Calculated properties

When SnKAs (space group P3m1) is calculated with PET-MAD-S 1.6 (machine-learned potential), the C44 is 15.64 GPa, the Hill-averaged Poisson ratio is 0.262, the longitudinal sound velocity vl (polycrystalline) is 3.496 km/s, the transverse elastic wave velocity in the polycrystal is 1.985 km/s and the elastic Debye temperature θD is 208.0 K.